First-principles data

PET-OMat-S (machine-learned potential) run on tetragonal Sn3Ti4Y4Ge (I4mm) finished: formation energy = -0.58 eV/atom
MS2 run on cubic CoTaSi (F-43m) (remark: doubtful) finished: hole mass (harmonic mean over directions) = 0.672 m_e
rSCAN run on ZrNiAl-type SnPdLa finished: density of states within about 0.2 eV of the Fermi level = 0.278 states/eV per atom
HSE06 hybrid DFT run on InCu4Sn (F-43m) (remark: doubtful: it includes the strain energy of another functional's geometry) finished: formation energy = -0.02 eV/atom
r2SCAN meta-GGA run on trigonal Zr2Y3N4 (P-3m1) finished: formation energy = -1.73 eV/atom
PET-OMAD-S (machine-learned potential) run on orthorhombic ordered Sn0.1Si0.5Ge0.4 (Imm2) finished: bulk modulus = 72 GPa
BLYP run on monoclinic LaAcCs2S3O (Pm) finished: formation energy = -2.13 eV/atom
r2SCAN meta-GGA run on cubic BiLi12Sb3 (Pm-3m) finished: electron effective mass = 0.32 m_e
HSE06 hybrid DFT run on HfNiCuAl (F-43m) finished: volume = 14.3 Å³/atom
HISS run on orthorhombic ordered MoAs0.5P0.5 (Imm2) finished: density of states within about 0.2 eV of the Fermi level = 0.413 states/eV per atom, mean Fermi velocity = 5.180 10⁵ m/s
HSE06 hybrid DFT run on tetragonal Mn2La2O3Te2 (I4/mmm) finished: lowest optical phonon at the zone centre (negative if imaginary) = 61.39 cm⁻¹
GGA-PBEsol run on TiCu2Sn (I4/mmm) finished: bulk modulus = 123 GPa
DFT-LDA run on Mg4CuGa (I422), +3% biaxial strain in the (100) plane, other dimensions held finished: density of states within about 0.2 eV of the Fermi level = 0.360 states/eV per atom, energy relative to the unstrained cell = 12.53 meV/atom, mean in-plane stress, positive in tension = 3.480 GPa
PET-OMat-S (machine-learned potential) run on chalcopyrite ZnGeAs2 (I-42d) finished: lowest optical phonon at the zone centre (negative if imaginary) = 71.01 cm⁻¹
PET-MAD-S 1.6 (machine-learned potential) run on tetragonal VCuAu2Te4 (P-42m) finished: elastic constant C44 = 15.19 GPa, highest zone-centre vibration of the computed cell = 255.6 cm⁻¹, Poisson's ratio (Hill average) = 0.305, longitudinal speed of sound in a polycrystal = 2.764 km/s, transverse speed of sound in a polycrystal = 1.464 km/s, elastic Debye temperature = 159.2 K
r2SCAN+SOC run on rhombohedral Cu3PtTa2 (R-3m) finished: formation energy = -0.09 eV/atom